Calculated properties

[CHGNet 0.3.0+D3(BJ) (machine-learned potential)] strontium aluminum niobate (Sr2AlNbO6) (P4/mmm, No. 123), (001) biaxial strain, ε = +1.6%: strain energy per atom = 6.899 meV per atom, average in-plane stress (tensile positive) = 5.517 GPa
[PBE+D3(BJ)] tin dioxide (SnO2) (P6_3mc, No. 186), (0001) biaxial strain, ε = +4.5%: strain energy per atom = 49.84 meV per atom, average in-plane stress (tensile positive) = 12.64 GPa
[PBE] Cd3SSeTe (Imm2), +1% biaxial strain in the (001) plane: strain energy per atom = 0.655 meV per atom, average in-plane stress (tensile positive) = 0.408 GPa
[PBE+D3(BJ)] platinum disulfide (PtS2) (P-3m1, No. 164), (0001) biaxial strain, ε = -1%: strain energy per atom = 2.664 meV per atom, average in-plane stress (tensile positive) = -2.449 GPa
[PBEsol] Ga4N2PAs (I-42m, No. 121), (110) biaxial strain, ε = +1%: strain energy per atom = 2.070 meV per atom, average in-plane stress (tensile positive) = 2.138 GPa
[MEAM (force field)] CoFeMn2 (P4/mmm, No. 123), uniaxial strain ∥ [001]: +2%, transverse dimensions constant: strain energy per atom = 3.052 meV per atom, longitudinal stress in uniaxial tension (+) or compression (−) = 4.066 GPa
[r2SCAN] Ba2ZrTiO6 (P4/mmm), +2% uniaxial strain along [001]: strain energy per atom = 4.073 meV per atom, longitudinal stress in uniaxial tension (+) or compression (−) = 4.911 GPa
[r2SCAN] potassium niobate (KNbO3) (P4mm, No. 99), uniaxial strain ∥ [110]: -2.25%, transverse dimensions constant: strain energy per atom = 7.076 meV per atom, longitudinal stress in uniaxial tension (+) or compression (−) = -7.898 GPa